At the DFT-HSE06 level, Sc<sub>2</sub>In<sub>3</sub>AlN<sub>6</sub> (Cmmm) shows a mass density of 6.574 g/cm^3, an average nearest-neighbour interatomic distance of 2.176 Å, a lattice parameter along the a axis of 4.520 Å, a unit-cell edge length b of 13.50 Å, a c-axis lattice parameter of 4.517 Å and an In-site bond length averaged over the 6 nearest neighbours of 2.291 Å.
At the DFT-PBEsol level, ordered Cs<sub>0.5</sub>K<sub>0.5</sub>NaS (P4mm) shows a Debye temperature Θ<sub>D</sub> from the average sound velocity of 213.3 K.
At the DFT (LDA) level, Cs<sub>2</sub>KIrH<sub>6</sub> (Fm-3m) shows a C<sub>44</sub> of 16.05 GPa, an isotropic Poisson ratio (VRH) of 0.292, a longitudinal wave velocity of the polycrystalline aggregate of 3.005 km s⁻¹, an isotropic aggregate V<sub>S</sub> of 1.628 km s⁻¹ and a Debye temperature Θ<sub>D</sub> from the average sound velocity of 215.2 K.
According to DFT-r2SCAN, ordered MgSn<sub>0.5</sub>Ge<sub>0.5</sub>N<sub>2</sub> (Pmn2<sub>1</sub>) (remark: doubtful: two programs disagree under PBEsol) has a ΔH<sub>f</sub> of -0.60 eV atom⁻¹.
According to BEEF-vdW, Sn<sub>2</sub>CGe (Fmm2) has a ΔH<sub>f</sub> of 0.52 eV atom⁻¹.
At the DFT-r2SCAN level, Sr<sub>2</sub>ZrO<sub>3</sub>F<sub>2</sub> (P4/nmm) (at the lattice parameters of Sr<sub>2</sub>TiO<sub>3</sub>F<sub>2</sub>) shows a static dielectric constant κ of 10.6.
At the rVV10 level, ordered HfS<sub>1.5</sub>Se<sub>0.5</sub> (Pm) (under biaxial strain of -2.25% in the (100) plane, other dimensions fixed) (remark: without LO-TO splitting) shows an ω<sub>max</sub>(Γ) of 322 cm^-1.
At the rVV10 level, Te<sub>2</sub>Se (P6<sub>3</sub>mc) (uniaxial strain ε = +3% along [1-100]) shows a strain energy E<sub>s</sub> of 3.680 meV atom⁻¹ and a uniaxial stress (tension positive) of 1.238 GPa.
According to LDA (VWN), NbTiMo<sub>2</sub> (F-43m) has a mean density of states in a window of roughly ±0.2 eV centred on E<sub>F</sub> of 1.086 states/eV per atom and a Fermi-surface average of v<sub>F</sub> of 5.176 10⁵ m/s.
At the DFT (LDA) level, CdAsP (I2<sub>1</sub>2<sub>1</sub>2<sub>1</sub>) shows a mean atomic volume of 22.5 Å^3/atom.
According to SCAN0, CuInTeS (Cc) (remark: doubtful: it includes the strain energy of another functional's geometry) has an enthalpy of mixing ΔH<sub>mix</sub> from the I-42d end members CuInS<sub>2</sub> and CuInTe<sub>2</sub> of 29.82 meV atom⁻¹.
According to DFT (LDA), RbCaH<sub>2</sub>F (P4/mmm) (uniaxial strain ε = +0.8% along [100]) has a theoretical electronic band gap of 2.68 eV.
According to DFT-HSE06, NaPSe<sub>2</sub> (R-3m) has a theoretical minimum vertical band gap of 1.478 eV.
According to DFT (LDA), AgCu3In2 (P3m1) has a mean density of states in a window of roughly ±0.2 eV centred on E<sub>F</sub> of 0.328 states/eV per atom.
At the SevenNet-l3i5 (machine-learned potential) level, VPd<sub>3</sub>Au<sub>2</sub> (Cmmm) (remark: not the ground state; without LO-TO splitting) shows an ω<sub>max</sub>(Γ) of 187 cm^-1.
According to RS-DDH, YInSi<sub>2</sub>O<sub>7</sub> (C2) has a theoretical electronic band gap of 6.66 eV.
According to DFT-r2SCAN, BaMgAsBr (P4/nmm) ((110) biaxial strain, ε = +2%) (remark: without LO-TO splitting) has an ω<sub>max</sub>(Γ) of 264 cm^-1.
At the PET-OMat-S+D3(BJ) (machine-learned potential) level, ordered In<sub>0.75</sub>Ga<sub>0.25</sub>Se<sub>0.5</sub>S<sub>0.5</sub> (R3m) (remark: without LO-TO splitting) shows an ω<sub>max</sub>(Γ) of 284 cm^-1.
According to DFT-r2SCAN, ordered Ta<sub>0.25</sub>Nb<sub>0.75</sub>S<sub>2</sub> (R3m) (remark: doubtful: it includes the strain energy of another functional's geometry) has a ΔH<sub>f</sub> of -1.22 eV atom⁻¹.
At the PET-MAD-S 1.6 (machine-learned potential) level, ordered MgS<sub>0.5</sub>Te<sub>0.5</sub> (R3m) ((0001) biaxial strain, ε = +3%) shows a strain energy E<sub>s</sub> of 12.38 meV atom⁻¹ and an average in-plane normal stress (+ tensile, − compressive) of 2.229 GPa.
At the HSEsol level, TiGe3C4 (R3m) shows a theoretical minimum vertical band gap of 2.497 eV.
According to SevenNet-0 (machine-learned potential), ordered PbS<sub>0.25</sub>Se<sub>0.5</sub>Te<sub>0.25</sub> (Cmmm) has a B<sub>0</sub> of 42 GPa.
At the MGGAC level, K<sub>2</sub>CdF<sub>6</sub> (Fm-3m) (remark: doubtful: a missing or small moment may come from starting with too little spin, or none) shows a mean density of states in a window of roughly ±0.2 eV centred on E<sub>F</sub> of 0.880 states/eV per atom.
At the DFT-HSE06 level, Cs2KZrOH5 (I4mm) (+1% uniaxial strain along [100]) shows a theoretical electronic band gap of 3.09 eV.
According to AM05, Cu<sub>2</sub>CdSiSTe<sub>2</sub>Se (Cm) (shear strain of +3.6% between the [100] and [010] directions) has a strain energy E<sub>s</sub> of 1.404 meV atom⁻¹ and a shear stress component of 0.516 GPa.
According to DFT-HSE06, Ti3GeN4O2 (P1) has a theoretical electronic band gap of 3.58 eV.
At the r2SCAN+D3(BJ) level, Ca<sub>2</sub>CdI<sub>5</sub>Br (Cm) shows an avg. distance from I to its 3 NNs of 3.082 Å and an avg. distance from Br to its 3 NNs of 2.894 Å.
According to r2SCAN+rVV10, MoRh (P4/mmm) has a mean atomic volume of 14.4 Å^3/atom.
At the DFT-r2SCAN level, Pt2P3N (P21) shows a mean atomic volume of 14.2 Å^3/atom.
At the SG4 level, SrPdO<sub>3</sub> (P6<sub>3</sub>22) shows a Debye temperature Θ<sub>D</sub> from the average sound velocity of 376.4 K.
At the OFR2 level, ordered Cs<sub>0.5</sub>Rb<sub>1.5</sub>TlAgTe<sub>2</sub> (Pm) shows a hole eff. mass (directional harmonic avg.) of 1.024 m_0.
At the DFT (LDA) level, Ti<sub>2</sub>N<sub>2</sub>O (Cmc2<sub>1</sub>) (remark: doubtful: it includes the strain energy of another functional's geometry) shows a ΔH<sub>f</sub> of -2.03 eV atom⁻¹.